Calculated properties

## clean α-Al₂O₃(0001), Si atom (bonded to O and 3 C) of intact adsorbed SiMe3(OMe), surface coverage 0.73 nm⁻²
PBEsol ΔSCF on r²SCAN+rVV10 geometries results
remark: not checked against measurements; at best metastable, as a reacted form is lower
core-level Si 2p3/2 binding-energy shift (relative to Si bonded to O and 3 C in gaseous SiMe3(OMe)): 0.42 eV

## Ru(0001), with a quarter layer of O in hcp hollows (2×2), Si atom (in Br2Si; bonded to 2 Br, and to O and Ru of the surface) of reacted SiBr4 (split into Br2Si (on O and Ru) and 2 × Br (on Ru)), coverage 0.99 per nm²
r²SCAN ΔSCF on r²SCAN+rVV10 geometries results
remark: not checked against measurements; other products may be lower
work-function-corrected Si 2p3/2 binding energy shift vs. Si with 4 bonded Br neighbours in SiBr₄ vapour (Φ of the adsorbate-free surface added): -4.02 eV
Si 2p3/2 binding-energy shift excluding final-state relaxation, with the pre-adsorption surface work function added (reference: Si bonded to 4 Br in gas-phase SiBr₄): -1.69 eV
core-hole relaxation component of the silicon 2p3/2 binding energy shift relative to Si bonded to 4 Br in an isolated SiBr₄ molecule, vacuum-aligned by adding the work function of the adsorbate-free slab: -2.33 eV